First-principles data

## TaNb₂Se₆H₃ [Cm], Cm-ordered, unlike-pair fraction 67%
B1WC results
calculated electronic band gap: 2.3 eV